Computed values

* hydrogen-containing Σ = 3 (111)[11̄0] symmetrical tilt (coherent twin) boundary in face-centred cubic Al, solute coverage 1.21 atoms/nm²: RPBE (remark: the same calculation in r2SCAN missed its lab check; the solute's site lies off the boundary plane) energy change on moving the solute from its most stable bulk Al site to the most stable segregation site (negative if bound) -0.03 eV
* Cu diffusing along the Al(111)/TiN(111) CSL interface (N termination), periodic interface cell with 13:12 surface cells, 16.1° between the lattices, TiN strain -1.7% × -1.7%: RPBE (remark: the same calculation in r2SCAN missed its lab check; an idealized interface; the clean interface may be only metastable) E_segr vs the solute in its ground-state site in bulk Al (<0 = bound) -0.23 eV